Computed values

O/Au(111) (30 L O$_2$ at 400 K)
functional: PET-MAD (a learned potential)
differential E$_{ads}$(O) at final coverage: -0.804 eV
average O adsorption energy: -0.861 eV

O* on Ru_ML/Pt(111) after O$_2$ exposure (14 L, T = 400 K)
functional: PET-MAD (a learned potential)
differential E$_{ads}$(O) at final coverage: -2.50 eV
average O adsorption energy: -3.53 eV

O/Ru(0001) (3 L O$_2$ at 400 K)
functional: PET-MAD (a learned potential)
differential E$_{ads}$(O) at final coverage: -3.40 eV
average O adsorption energy: -3.48 eV

O* on Pd_ML/Au(111) after O$_2$ exposure (300 L, T = 600 K)
functional: r2SCAN (VASP)
differential E$_{ads}$(O) at final coverage: -1.45 eV
average O adsorption energy: -1.47 eV

O/Ag(111) (100 L O$_2$ at 300 K)
functional: PET-MAD (a learned potential)
differential E$_{ads}$(O) at final coverage: -1.42 eV
average O adsorption energy: -1.42 eV

O/Nb(110) (2 L O$_2$ at 600 K)
functional: PET-MAD (a learned potential)
differential E$_{ads}$(O) at final coverage: -5.87 eV
average O adsorption energy: -5.80 eV

O/W(110) (3 L O$_2$ at 300 K)
functional: the mean of r2SCAN and BEEF-vdW
differential E$_{ads}$(O) at final coverage: -4.08 eV
average O adsorption energy: -4.08 eV

O/Rh(111) (1000 L O$_2$ at 250 K)
functional: r2SCAN (VASP, hop ceiling: 10)
differential E$_{ads}$(O) at final coverage: -1.55 eV
average O adsorption energy: -1.85 eV

O* on Pt_ML/Ir(111) after O$_2$ exposure (300 L, T = 600 K)
functional: the mean of r2SCAN and BEEF-vdW
differential E$_{ads}$(O) at final coverage: -0.636 eV
average O adsorption energy: -0.567 eV

oxygen on Ir(111), after 30 L of O2 at 200 K
functional: the mean of r2SCAN and BEEF-vdW
differential E$_{ads}$(O) at final coverage: -1.26 eV
average O adsorption energy: -1.38 eV

O/Pt(111) (ε = +2%, 300 L O$_2$ dosed at 600 K)
functional: the mean of r2SCAN and BEEF-vdW
differential E$_{ads}$(O) at final coverage: -1.24 eV
average O adsorption energy: -1.21 eV

O* on Rh_ML/Ir(111) after O$_2$ exposure (10 L, T = 450 K)
functional: r2SCAN (VASP)
differential E$_{ads}$(O) at final coverage: -2.12 eV
average O adsorption energy: -2.15 eV

O/Mo(110) (10 L O$_2$ at 300 K)
functional: the mean of r2SCAN and BEEF-vdW
differential E$_{ads}$(O) at final coverage: -3.62 eV
average O adsorption energy: -3.93 eV